r²SCAN predicts that Ca2Nb2O7 (calcium pyroniobate) in P21 has a net magnetization of 0.00 μB/atom.

r²SCAN, averaged at 300 K gives CsRbAsP2 in Fmmm an average hole effective mass of 0.836 m0.

r²SCAN gives BaCdGe in P63/mmc a formation energy from the elements of -0.58 eV/atom.

r²SCAN predicts that Ca2PtGe3 in P6/mmm has a principal plasma energy ratio ħω_p,mid/ħω_p,max of 0.77.

HSE06 predicts that double perovskite cesium sodium yttrium chloride has a theoretical direct band gap of 6.51 eV.

HSE06 gives LiSiS in P-3m1 an atomic volume of 18.6 Å^3/atom.

r²SCAN, from the optical spectrum predicts that NaPdSn in Pnma has a Drude plasma frequency of 4.23 eV.

r²SCAN gives AuReO4 in C2/c an effective mass of electrons of 1.72 m0.

r²SCAN predicts that SrPdP in P-6m2 has a net magnetization of 0.00 μB/atom.

r²SCAN+rVV10 predicts that SrAs2 in P21/m has a density ρ of 5.16 g/cm³, a decomposition energy (negative if stable) of 23 meV atom⁻¹, an atomization energy per atom of 3.61 eV/atom and a DOS(E_F) of 0.05 per eV per atom.

r²SCAN with independent particles and HSE06's gap, at long wavelengths gives KSb(BO3)2 in R-3 (gap: HSE06, wavelength: 589, thickness: 500) a zero-frequency IPA refractive index n(0) of 1.65 and a Δn(ω→0) in the IPA of 0.084.

r²SCAN predicts that GaAlS2 in C2/m has a net magnetization of 0.00 μB/atom.

HSE06 predicts that AgGaTe2 (silver gallium telluride) in P-4m2 has a formation energy from the elements of -0.37 eV/atom. Measurements on AgGaTe2 (I-42d) find a formation enthalpy of -140.2 kJ/mol.

r²SCAN gives Li2CaMgCl6 in R3 a formation energy from the elements of -2.28 eV/atom.

r²SCAN+rVV10 gives AgCd2AlSe4 in I-42m a net magnetization of 0.00 μB/atom.

r²SCAN predicts that niobium germanium carbide MAX phase in P63/mmc has a formation energy from the elements of -0.60 eV/atom.

r²SCAN predicts that NaPtH2 in P4/mmm has a net magnetization of 0.00 μB/atom.

r²SCAN, averaged at 300 K gives Ac2ZnO4 in P4/nmm an average hole effective mass of 0.80 m0.

r²SCAN gives TbNiIn2 in Cmcm (remark: 4f moments left out) a net magnetization of 0.00 μB/atom.

DD-r²SCANH with spin-orbit coupling predicts that PbSn5N8 in F-43m has a minimum direct energy gap less the fundamental gap with the dielectric-dependent hybrid DD-r²SCANH of 0.05 eV.

r²SCAN with independent particles and HSE06's gap, at 589 nm gives Hg6(B3O6)(BO3) in R3 a Δn at 589 nm (for hν < direct E_g) of 0.172 and a refractive index n at 589 nm (below the direct band gap) of 2.16.

r²SCAN predicts that BePdS2 in P42/mmc has a formation energy from the elements of -0.82 eV/atom.

LDA predicts that perovskite praseodymium scandate has a formation energy from the elements of -3.81 eV/atom.

r²SCAN gives InPbBi in P-6m2 a theoretical E_gap of 0.00 eV.